{"compound": "AlBN2", "space_group": "P-4m2", "method": "HSE06@PBE", "computed band gap [eV]": 3.89}
{"compound": "CsClF2", "space_group": "P63/mmc", "method": "r2SCAN meta-GGA", "remark": "doubtful", "hole mass (harmonic mean over directions) [m_e]": 4.232}
{"compound": "CCl2F3I", "space_group": "No. 64", "method": "HSE06+D3(BJ)", "computed band gap [eV]": 3.33}
{"compound": "C2Cl4N3P", "space_group": "No. 63", "system": "+1% biaxial strain in the (001) plane, other dimensions held", "method": "rVV10", "remark": "doubtful", "mean electron mass [m_e]": 3.88}